DFT results

With PBEsol+DMFT at 600 K with a fixed double counting, paramagnetic, we obtain for PdCoSb (P4/nmm) a calculated paramagnetic-phase band gap from dynamical mean-field theory of 0.0 eV, a correlation-induced mass enhancement calculated with DMFT of 1.31, a γ_DMFT per f.u. of 2.2 mJ/(mol K²), a largest DMFT instantaneous local moment m_inst along the spin quantisation axis of 1.40 μ_B and a largest dynamically screened local magnetic moment along a single axis in the paramagnetic phase (DMFT) of 0.13 μ_B.